ωB97X-D3(BJ) gives gaseous SnF4(py)⁻ (doublet, anion of: tetrafluoro(pyridine)tin) a maximum F–Sn–N valence angle of 172 degrees.